Ge2VSbSe5 in P3m1
functional: LDA (VWN)
magnetic moment: 0.22 μB per atom

full-Heusler Ni2MnSn
functional: PBEsol
magnetic moment: 1.03 μB per atom
measured: saturation moment per atom 1.05 μB (L2_1 Heusler)

RuVNi2Si8 in P4/mmm
functional: PBE
magnetic moment: 0.14 μB per atom

SrCaMn2O6 in Fm-3m, cell parameters taken from SrCaTi2O6
functional: PBE
magnetic moment: 0.61 μB per atom

AuMnC2O6 in R-3, at 10 GPa
functional: PW91
magnetic moment: 0.40 μB per atom

TaVSe5 in I4mm
functional: PBE
magnetic moment: 0.13 μB per atom

CoNiSnO4 in Imma
functional: PBE+U
magnetic moment: 0.14 μB per atom

MnGe3S2Se2 in Imm2, (001) in-plane biaxial strain of -1.5%
functional: LDA
magnetic moment: 0.62 μB per atom

Li2MnF6 in P-31c, [0001] axis strained by +4.5%, remaining dimensions unchanged
functional: PBEsol+U
magnetic moment: 0.33 μB per atom

Hf2NbVN4 in C2/m, [010] axis strained by +1.6%, remaining dimensions unchanged
functional: PBEsol
magnetic moment: 0.06 μB per atom

CrPt2CoO4 in P-1
functional: LDA
magnetic moment: 0.00 μB per atom

Heusler MnFe2Si
functional: RPBE
magnetic moment: 0.75 μB per atom
measured: saturation moment per atom 0.44 μB (L21, spontaneous magnetisation at 4.2 or 5 K)

MoFeNi2 in P4/mmm
functional: PBEsol
remark: doubtful: the run may have ended in a false, metastable or unconverged electronic or spin state
magnetic moment: 0.00 μB per atom

FePtPdNi in Pmmm, -1% uniaxial strain parallel to [010]
functional: WC
magnetic moment: 1.14 μB per atom

CrVO4 in Cmmm
functional: RPBE
magnetic moment: 0.50 μB per atom

Co3Ni4Cu3 in P3m1, under biaxial strain of +2% in the (0001) plane, other dimensions fixed
functional: r2SCAN
magnetic moment: 0.80 μB per atom

Sr2TiRuO6 in I4/m, (001) in-plane biaxial strain of +2.4%
functional: PBE
magnetic moment: 0.20 μB per atom

VNiSi in F-43m
functional: PBE
magnetic moment: 0.30 μB per atom

VNbO4 in Cmmm
functional: PBE
magnetic moment: 0.30 μB per atom

Hf5Co4Ni in P4/mmm, under biaxial strain of +3% in the (001) plane, other dimensions fixed
functional: PBE
magnetic moment: 0.36 μB per atom

In2Mn2N3Cl3 in P-6m2
functional: LDA
magnetic moment: 0.67 μB per atom

Mn4Co4Si3Sn in Pm
functional: PBE
magnetic moment: 1.20 μB per atom

V2S3Se in P-6m2
functional: r²SCAN+rVV10
magnetic moment: 0.31 μB per atom

FeB-type MnB in Pnma, (001) in-plane biaxial strain of +4.5%
functional: PBEsol
magnetic moment: 0.93 μB per atom
measured: unstrained MnB (Pnma): saturation moment per atom 0.96 μB (extrapolated to 0 K)